formula & system & method & remark & result \\
\hline
Si(110):H & reaction SnCl4(g) + H* → SnCl3* + HCl(g) (exchange with a surface group; the two bonds swap partners) at a surface Si atom, 1.25 nm² surface cell & transition-state theory on HSE06-D3(BJ)//r²SCAN+rVV10 with a ωB97M-V cluster correction & not checked against measurements & log rate (base 10, s⁻¹ per free site) with the gas at 1 Torr as the initial state, at 400 °C -11.2; log rate (base 10, s⁻¹ per free site) with the gas at 1 Torr as the initial state, at 600 °C -8.1; log rate (base 10, s⁻¹ per free site) with the gas at 1 Torr as the initial state, at 800 °C -6.1; log rate (base 10, s⁻¹ per free site) with the gas at 1 Torr as the initial state, at 1000 °C -4.7; log10 k (s⁻¹) for barrier crossing from the adsorbed state, 400 °C -2.9; log10 k (s⁻¹) for barrier crossing from the adsorbed state, 600 °C 0.7 \\
silanol-terminated alpha-cristobalite SiO2 (101) surface, 4.9 OH nm⁻², all single silanols & etch step (*O)SiF3 + HCl(g) → *OH + SiClF3(g) (HCl breaking the last Si-O back bond; once the site has reacted with 2 HF), 1.63 nm² surface cell & transition-state theory on rev-vdW-DF2//r²SCAN+rVV10 & r2SCAN+rVV10 missed its lab check on barriers & lg(r/s⁻¹) per free surface site at 25 °C, starting from the gas at a pressure of 1 Torr -13.5; lg(r/s⁻¹) per free surface site at 250 °C, starting from the gas at a pressure of 1 Torr -6.9; lg(r/s⁻¹) per free surface site at 600 °C, starting from the gas at a pressure of 1 Torr -3.3; log10 k (k in s⁻¹) at 25 °C, starting from the adsorbed state -10.8; log10 k (k in s⁻¹) at 250 °C, starting from the adsorbed state -1.2; log10 k (k in s⁻¹) at 600 °C, starting from the adsorbed state 3.9 \\